Calculated properties

HSE06+D3 run on Bi4As2Se3 [#164], -1.5% axial strain in the [1-100] direction finished: average transverse strain = 0.439 %
MEAM (force field) run on Ti [P6/mmm], +1% uniaxial strain along [0001], other dimensions held finished: strain-induced change in total energy = 0.580 meV atom⁻¹, σ (uniaxial, tension positive) = 1.383 GPa
r²SCAN+rVV10 run on IrCoRhAl4 [#38], (001) biaxial strain, ε = +2% finished: mean atomic volume = 14.4 Å3/atom
hybrid DFT (HSE06) run on Ca5Cd4Sn [#123], constrained to the Ca5In4Sn lattice finished: electronic density of states near the Fermi level (within about 0.2 eV) = 0.522 states/eV per atom